Computed values

- Ag3Cu, (0001) film, about 9 Å thick, with Zn for the outermost Ag: DFT-PBEsol E_vac − EF 4.56 eV
- Ti6In2O (Fm-3m), (111) face, 19.1 Å film: DFT-PBEsol E_vac − EF 4.45 eV
- ZrGaSe (P4/nmm), (100) face, 9.1 Å film: r²SCAN+rVV10 E_vac − EF 4.28 eV
- ytterbium nickel borocarbide (YbNi2B2C) (I4/mmm), (100) face, 3.5 Å film: DFT-HSE06 E_vac − EF 3.91 eV
- VMnAl2 (F-43m), (110) face, 12.4 Å film: DFT (LDA) (remark: doubtful) E_vac − EF 4.56 eV
- Ba2PtCuZn6 (R-3m), (11-20) face, 9.9 Å film: DFT-r2SCAN E_vac − EF 3.33 eV
- SrLa2Ag (P4mm), (110) face, 5.3 Å film: DFT-PBEsol E_vac − EF 2.66 eV
- Sc2RhZn (Fm-3m), (110) face, 11.5 Å film: WC E_vac − EF 3.67 eV
- YNbSi (P4/nmm), (100) face, 5.9 Å film: DFT (LDA) E_vac − EF 3.32 eV
- YPt2Cu2 (I4/mmm), (100) face, 7.5 Å film: vdW-DF-C09 E_vac − EF 3.91 eV
- ordered PtS0.75Se1.25, Bi_Pt (site 4 of 4) in a sheet, 25% Bi: DFT (LDA) (remark: doubtful) E_vac − EF 5.30 eV
- Nb3N (Pnma), (100) face, 11.0 Å film: DFT-HSE06 E_vac − EF 3.58 eV
- Mg4PtPdGe2, (11-20) film, about 9 Å thick: DFT-HSE06 (remark: doubtful: this k-mesh is coarse for a metal) E_vac − EF 4.04 eV
- HfZrTi2N4 (R-3m), (11-20) face, 7.8 Å film: DFT-r2SCAN E_vac − EF 3.00 eV
- NbRu3Ge2 (P4/mmm), (101) face, 5.7 Å film: mBEEF E_vac − EF 4.45 eV
- HfNb2Se6, sheet: vdW-DF3-opt2 E_vac − EF 5.37 eV
- Sc2AgGa2 (P4/mbm), (100) surface, 13.4 Å film: optB88-vdW E_vac − EF 3.47 eV
- Y3Cu4Si2 (C2/m), (001) face, 23.0 Å film: r²SCAN+SOC (remark: doubtful: the cells may differ in a second way, such as a distortion that only some of them made, so their differences needn't come from the stated change) E_vac − EF 3.04 eV
- ScZr5Zn4 (P4/mmm), (110) face, 9.2 Å film: DFT-r2SCAN E_vac − EF 3.84 eV
- MnFeSn4 (I422), (100) face, 12.9 Å film: DFT-HSE06 (remark: doubtful) E_vac − EF 4.34 eV
- Ca3PtAl3Sn2, (10-10) film, about 12 Å thick (on the ordered crystal's own axes), with Sr for the outermost Ca: DFT-r2SCAN E_vac − EF 2.81 eV
- MgLa3Al2 (P4/mmm), (110) face, 7.9 Å film: DFT-HSE06 E_vac − EF 3.14 eV
- Sc4CNO2 (I4/mmm), (100) face, 9.0 Å film: DFT-PBEsol E_vac − EF 2.57 eV
- rock-salt ThC (Fm-3m), (001) surface, 7.9 Å film: DFT-PBEsol E_vac − EF 2.85 eV